First-principles data

the study of adsorption in HSE06 (starting from r2SCAN's structures) gives the (0001) facet of Ni3Co10Si30 in R-3m a hybrid-DFT (HSE06) adsorption energy for *H of -0.38 eV, a hybrid-DFT (HSE06) adsorption energy for *S of 0.01 eV and a ΔΔE_ads(H − S) from HSE06 hybrid DFT of -0.40 eV.

r2SCAN meta-GGA predicts that the (102) facet of Pt4Ir4W3Ta in Amm2 has an E_surf of 2.72 J/m².

r2SCAN+U predicts that CrMn2CuO6 in C2/m (remark: the magnetic order is undecided) has a magnetic moment per atom of 0.90 μ_B/atom.

r2SCANh gives MoTeO6 in P2_1/c a calculated E_g^dir of 3.00 eV, a density ρ of 5.54 g/cm³ and an energy relative to the most stable decomposition products of 16 meV atom⁻¹.